Computed values

formula; symmetry; functional; remark; formation energy per atom [eV/atom]; expt.
Pr1 Rh1 Si1; P4/nmm, No. 129; PET-OMat-S (machine-learned potential); -; -0.94; -
Ni2 Pd2 Pt3; I4mm, No. 107; LDA; doubtful: it includes the strain energy of another functional's geometry; 0.00; -
Zr5In2Ge; I4/mmm; TM; doubtful: it includes the strain energy of another functional's geometry; -0.44; -
C2 Si1 Ti1; P-4m2, No. 115; PET-MAD-S 1.6 (machine-learned potential); -; -0.21; -
Cr2 Fe3 Sn3; Pmmm, No. 47; PBEsol; -; 0.28; -
Hf5 Te4; I4/m, No. 87; PBEsol; -; -0.71; -
MgCu2Zn3O6; P31m; r2SCAN; -; -1.43; -
ordered MgGe0.5Sn1.5O3; Cm, No. 8; PBEsol+D3; doubtful: it includes the strain energy of another functional's geometry; -1.61; -
Zr2InN; R3m; RPA@r2SCAN; -; -1.14; -
Li1 O1; Fm-3m, No. 225; PBEsol; -; -0.96; Li2O2 (P63/mmc): formation enthalpy = -151.9 kcal/mol (298 K)
Se8 Ta1 Ti2 V1; P-1, No. 2; HSE06; doubtful: it includes the strain energy of another functional's geometry; -1.12; -
Ge2 Rh1; Fm-3m, No. 225; vdW-DF3-opt2; -; -0.27; -